Computed values

otherwise H-covered Si(001)-2×1, strained by +1.5% in its plane, reaction Cl* + H* → HCl(g) (recombinative desorption; both atoms leave one Si atom) with both atoms from the first of two neighbouring top atoms that aren't dimerised (SiH-Cl and SiH-H), 2.44 nm² cell by HSE06-D3(BJ)//r2SCAN+rVV10 (remark: not checked against measurements) → reaction energy (to the separated products) 2.50 eV, reaction energy (to the adsorbed products, before desorption) 2.18 eV, desorption energy of the gaseous product 0.32 eV
dissociation of adsorbed Ta(NH$_{3}$)I$_{4}$ to adsorbed TaI$_{4}$ and NH$_{3}$ on N-terminated ε-TaN(10$\bar{1}$1) by r2SCAN+rVV10//rev-vdW-DF2 (remark: this method puts whole depositions too far uphill) → reaction energy (each species adsorbed separately) -0.57 eV
CH$_{3}$C* → CH$_{3}$* + C* on W(110) by r2SCAN+rVV10//rev-vdW-DF2 (remark: not checked against measurements) → reaction energy (each species adsorbed separately) -0.14 eV
4H-SiC(11$\bar{2}$0) with H on all other sites, reaction SiHCl(g) → SiHCl* (addition to dangling bonds; one Si atom bonds to the bare site) at a bare Si atom, H adsorbed on a neighbouring C atom, 1.07 nm² slab cell by rev-vdW-DF2//r2SCAN+rVV10 (remark: not checked against measurements) → reaction energy (from the separated reactants to the product) -2.13 eV
methylated amorphous SiO2 (a model of SiOCH), with 2.8 Si-CH3 and 1.4 OH per nm², carrying the product of O-H* + Ru(EtCp)(dmpd) → O-Ru(EtCp)* + Hdmpd, reaction Ru(EtCp)* + H2 → RuH* + EtCpH, 1.45 nm² surface unit cell by r2SCAN+rVV10 (remark: not checked against measurements; a structure isn't fully relaxed; one patch of a glass that a learned potential made; the precursor's own reaction is doubtful; the slab may have a lower form) → reaction energy (from the separated reactants to the separated products) 3.70 eV
HCHO(ads) → HCO(ads) + H(ads) on Si-terminated Mo$_{3}$Si(110) by optB88-vdW//rev-vdW-DF2 (remark: not checked against measurements) → reaction energy (each species adsorbed separately) 0.45 eV
bare platinum(111), reaction Ru(tmm)(CO)3 → C7H5O3Ru* + H* (by C-H scission; Ru(tmm)(CO)3 = tricarbonyl(trimethylenemethane)ruthenium) at a full inhibitor layer of aniline (bound by aniline → aniline*; 1.8 per nm²), 1.67 nm² surface unit cell by r2SCAN+rVV10 (remark: not checked against measurements; no path to this product was searched; the inhibitors move aside, over an unknown barrier) → reaction energy (from the separated reactants to the adsorbed products) -2.06 eV
the reaction CH3CHO* + O* → CH3CO* + OH* on Mo(110) by optB88-vdW//rev-vdW-DF2 (remark: not checked against measurements) → reaction energy (each species adsorbed separately) 0.57 eV
the reaction RuO(C6H6)* → Ru(C6H6)* + O* on Ru(10-11) by r2SCAN+rVV10//rev-vdW-DF2 (remark: this method puts whole depositions too far uphill) → reaction energy (each species adsorbed separately) -0.27 eV
glassy Zn$_{2}$SiO$_{4}$, reaction Si-O + HF → Si-F + H-O of one molecule with one Si-O bond, for cleavage of one typical Si–O bond of length 1.63 Å, Si center bound to 4 O, departing O bound to 1 Si and 2 Zn, angles at O of 122° and 129° to the bond by r2SCAN on r2SCAN+rVV10 geometries (remark: the same calculation in r2SCAN+rVV10 missed its lab check on reaction energies; a learned potential made the glass; other bonds change too; the search is unsure in glasses with a metal) → reaction energy (from the free gas and the empty glass, negative if favourable) -0.32 eV
dissociation of adsorbed SiClF into adsorbed SiCl and F on the Si/Ti-terminated Ti$_{5}$Si$_{3}$(0001) surface by optB88-vdW//rev-vdW-DF2 (remark: not checked against measurements; the program warned about an electronic state) → reaction energy (each species adsorbed separately) -0.63 eV
amorphous Si$_{3}$N$_{4}$, surface groups: 4.3 NH$_{2}$/nm² + 4.3 NH/nm², reaction [C6H5S]* + Ru(tmm)(CO)3 → [C6H5S]Ru(tmm)(CO)2* + CO (Ru(tmm)(CO)3 = tricarbonyl(trimethylenemethane)ruthenium) at a full inhibitor layer of benzenethiol (bound by PhSH + NH2* → C6H5S* + NH3; 3.4 per nm²), 1.16 nm² surface unit cell by optB88-vdW//r2SCAN+rVV10 (remark: not checked against measurements; its edge-sharing tetrahedra may be unusually reactive; one patch of a glass that a learned potential made; the slab has a lower form) → reaction energy (from the separated reactants to the adsorbed products) 1.85 eV, reaction energy (from the separated reactants to the separated products) 1.99 eV
glassy Al$_{3}$O$_{3}$N, reaction Al-O + H2O → Al-OH + H-O of one molecule with one Al-O bond, at one 1.77 Å bond picked for a low product, with the attacked Al bonded to 3 O and 1 N, and the leaving O to 3 Al at angles of 92° and 134° to the bond by r2SCAN on r2SCAN+rVV10 geometries (remark: the same calculation in r2SCAN+rVV10 missed its lab check on reaction energies; a learned potential made the glass; other bonds change too; the search is unsure in glasses with a metal; the molecule splits at another bond first) → reaction energy (from the free gas and the empty glass, negative if favourable) -0.79 eV
dissociation of adsorbed N$_{2}$O into adsorbed N$_{2}$ and O on Ir(111) by optB88-vdW//rev-vdW-DF2 (remark: not checked against measurements) → reaction energy (each species adsorbed separately) -2.36 eV
bare copper(111), reaction RuO4 → RuO4* (between the inhibitors) at a full inhibitor layer of benzenethiol (bound by PhSH → C6H5S* + ½ H2; 5.4 per nm²), less one molecule per cell,, 1.48 nm² surface unit cell by optB88-vdW//r2SCAN+rVV10 (remark: not checked against measurements; the inhibitors move aside, over an unknown barrier) → reaction energy (from the separated reactants to the adsorbed products) -1.83 eV
AlF* + H* → HF* + Al* on Al$_{3}$Ta(110) (Al termination) by r2SCAN+rVV10//rev-vdW-DF2 (remark: this method puts whole depositions too far uphill) → reaction energy (each species adsorbed separately) 1.17 eV
clean (001) surface of silicon with 2×1 periodicity, reaction SiHCl(g) → SiHCl* (addition to dangling bonds; the Si atom bridges the two sites) at the two atoms of one dimer (bare Ge and bare Ge), surface cell area 2.36 nm² by HSE06-D3(BJ)//r2SCAN+rVV10 (remark: not checked against measurements) → reaction energy (from the separated reactants to the product) -2.76 eV
Rh–O bond scission of RhO* to Rh* + O* over Rh(111) by RPBE//rev-vdW-DF2 (remark: this method puts whole depositions too far uphill) → reaction energy (each species adsorbed separately) -0.28 eV
decomposition of SiBr$_{2}$Cl$_{2}$* into SiBr$_{2}$Cl* and Cl* over Si/Ti-terminated TiSi$_{2}$(131) in the C54 phase (lattice constants ordered a < b < c) by RPBE//rev-vdW-DF2 (remark: not checked against measurements) → reaction energy (each species adsorbed separately) -2.46 eV
surface reaction MoI$_{2}$(ads) + H(ads) → MoI(ads) + HI(ads) on Mo/N-terminated β-Mo$_{2}$N(001) by optB88-vdW//rev-vdW-DF2 (remark: this method puts whole depositions too far uphill; the program warned about an electronic state) → reaction energy (each species adsorbed separately) 2.20 eV
dissociation of adsorbed CH$_{2}$CO into adsorbed CHCO and H on Co(0001) by r2SCAN+rVV10//rev-vdW-DF2 (remark: not checked against measurements) → reaction energy (each species adsorbed separately) -0.62 eV
the reaction CH2OH* → CH2* + OH* on Si-terminated tetragonal WSi2(112) by optB88-vdW//rev-vdW-DF2 (remark: not checked against measurements; the surface itself rearranges) → reaction energy (each species adsorbed separately) -1.46 eV
a-WO$_{3}$ surface (4.1 OH nm⁻²) representing the native oxide of tungsten, reaction O-H* + MoCp2H2 → O-MoH2(C5H5)* + CpH (MoCp2H2 = bis(cyclopentadienyl)dihydridomolybdenum), 1.46 nm² surface unit cell by HSE06-D3(BJ)//r2SCAN+rVV10 (remark: not checked against measurements; one patch of a glass that a learned potential made) → reaction energy (from the separated reactants to the adsorbed products) -0.78 eV, reaction energy (from the separated reactants to the separated products) 0.61 eV, desorption energy of the gaseous product 1.39 eV
AlClI$_{2}$(ads) → AlClI(ads) + I(ads) on Al-terminated γ-TiAl(110) by r2SCAN+rVV10//rev-vdW-DF2 (remark: this method puts whole depositions too far uphill; the slab's lower magnetic state isn't used) → reaction energy (each species adsorbed separately) 0.02 eV